Calculated properties

Formula & Symmetry & Functional & Result \\
\hline
triclinic C$_{14}$H$_4$S$_{12}$ & P$\bar{1}$, #2 & r²SCAN+rVV10 & elastic stiffness C24 -2.5 GPa; elastic stiffness C25 -0.3 GPa; elastic stiffness C26 -2.0 GPa; elastic stiffness C34 3.5 GPa; elastic stiffness C35 -3.6 GPa; elastic stiffness C36 0.2 GPa \\
Mg3TaIr4 & P4/mmm & DFT (r2SCAN) & elastic stiffness C11 358 GPa; elastic stiffness C12 97.1 GPa; elastic stiffness C13 134 GPa; elastic stiffness C33 290 GPa; elastic stiffness C44 114 GPa; elastic stiffness C66 90.4 GPa \\